When infinite-layer SrCuO2 [P4/mmm] (+1.2% uniaxial strain along [110]) is calculated with HISS, the electronic density of states near the Fermi level (within about 0.2 eV) is 0.136 states/eV per atom. When CoNiCu4 [P4/mmm, #123] is calculated with PBEsol+SOC, the electronic density of states near the Fermi level (within about 0.2 eV) is 0.771 states/eV per atom, the maximum atom-resolved spin moment is 1.641 μ_B and the largest magnitude of the atomic orbital moment μL is 0.098 μ_B. When MgSc3O [Pm-3m, #221] is calculated with GGA-PBEsol, the electronic density of states near the Fermi level (within about 0.2 eV) is 0.558 states/eV per atom. When Ti2Pt2Ni2InAl [P-4m2, #115] is calculated with GGA-PBEsol, the electronic density of states near the Fermi level (within about 0.2 eV) is 0.793 states/eV per atom, the G_VRH is 38.44 GPa, the Young's modulus (Voigt–Reuss–Hill average) is 107.8 GPa, the elastic stiffness coefficient c11 is 264.7 GPa, the elastic stiffness coefficient c12 is 103.3 GPa and the elastic stiffness coefficient c13 is 174.0 GPa. We ran TM on Sr2Ir2AlSi [P4mm, #99] and found that its electronic density of states near the Fermi level (within about 0.2 eV) is 0.501 states/eV per atom. When ScRhPtSn [I-4m2, #119] is calculated with LDA, the electronic density of states near the Fermi level (within about 0.2 eV) is 0.347 states/eV per atom and the average Fermi velocity is 3.089 10⁵ m/s. When TaPd6Al [P4/mmm, #123] is calculated with r²SCAN+SOC, the electronic density of states near the Fermi level (within about 0.2 eV) is 0.149 states/eV per atom. We ran LDA on SrNiAuZn2 [Cmcm, #63] (remark: doubtful) and found that its electronic density of states near the Fermi level (within about 0.2 eV) is 0.505 states/eV per atom. When CaVO3 [R-3c, #167] is calculated with GGA-PBEsol, the electronic density of states near the Fermi level (within about 0.2 eV) is 0.345 states/eV per atom. We ran WC on V2MoCr [F-43m, #216] and found that its electronic density of states near the Fermi level (within about 0.2 eV) is 0.912 states/eV per atom and its average Fermi velocity is 4.824 10⁵ m/s. We ran LDA on Sn6SiC [P3m1, #156] ((0001) in-plane biaxial strain of +1.5%, no out-of-plane cell relaxation) and found that its electronic density of states near the Fermi level (within about 0.2 eV) is 0.277 states/eV per atom. When TiTa3N4 [P-6m2, #187] is calculated with r²SCAN-L, the electronic density of states near the Fermi level (within about 0.2 eV) is 0.461 states/eV per atom.